DFT results

| crystal | symmetry | system | method | remark | result |
|---|---|---|---|---|---|
| 3C-silicon carbide | - | B_C-H_i complex, 3C polytype, charge +1, spin 1/2, about C2v symmetry, nucleus: B with 1 H at 1.18 Å and 4 Si at 2.01 to 2.03 Å, part of the defect and with the most spin | r2SCAN on HSE06 geometries | probably depends on the cell's size | ¹¹B quadrupolar coupling constant C_Q -0.78 MHz; local spin population from Voronoi analysis 0.185 electrons |
| hexagonal boron nitride | - | C_B-Mg_B complex, at the measured lattice, charge -1, spin 1/2, about C1 symmetry, nucleus: B with 3 N at 1.44 to 1.46 Å, 2.48 Å from the atom with the most spin | HSE | this charge is never the stable one | ¹¹B quadrupolar coupling constant C_Q 3.35 MHz; nuclear quadrupole coupling asymmetry η 0.10; local spin population from Voronoi analysis 0.044 electrons; integrated s spin density inside the atomic PAW sphere 0.002 electrons; spin-up minus spin-down p occupation in the atom's PAW sphere 0.024 electrons |
| rock-salt magnesium oxide | - | B_Mg-Ti_Mg complex, charge -1, spin 1, about Cs symmetry, nucleus: B with 1 O at 1.35 Å, 1 Ti at 2.17 Å and 2 Mg at 2.51 Å, part of the defect, 2.17 Å from the atom with the most spin | HSE | the sign means little, as η is near 1 | ¹¹B quadrupolar coupling constant C_Q -3.06 MHz; nuclear quadrupole coupling asymmetry η 0.99 |
| zircon-type hafnium silicate | - | B_Si-V_O complex, charge 0, spin 1/2, about Cs symmetry, nucleus: B with 3 O at 1.39 Å, part of the defect, 4.13 Å from the atom with the most spin | HSE | - | ¹¹B quadrupolar coupling constant C_Q 3.37 MHz; nuclear quadrupole coupling asymmetry η 0.13; local spin population from Voronoi analysis 0.073 electrons; spin-up minus spin-down p occupation in the atom's PAW sphere 0.003 electrons |
| wurtzite AlN | P63mc | B on Al's site next to Mg on Al's site, charge 0, spin 1/2, about Cs symmetry, nucleus: B with 3 N at 1.47 to 1.54 Å, part of the defect, 2.77 Å from the atom with the most spin | HSE | - | ¹¹B quadrupolar coupling constant C_Q 3.60 MHz; nuclear quadrupole coupling asymmetry η 0.24; local spin population from Voronoi analysis 0.001 electrons; spin-up minus spin-down p occupation in the atom's PAW sphere -0.005 electrons |